rev-vdW-DF2 gives CH2CHCCH2 on Ir(211) a shortest C-Ir distance (adsorbate C, surface Ir) of 2.04 angstrom, a longest C–H bond in the adsorbed species of 1.10 angstrom and a longest carbon-carbon bond length in the adsorbate of 1.47 angstrom.
rev-vdW-DF2 predicts that CH2CHCC on Al/Ir-terminated IrAl(110) has a shortest C-Ir distance (adsorbate C, surface Ir) of 1.96 angstrom, a shortest C-Al distance (adsorbate C, surface Al) of 2.18 angstrom, a longest carbon-carbon bond length in the adsorbate of 1.51 angstrom and a longest C–H bond in the adsorbed species of 1.10 angstrom.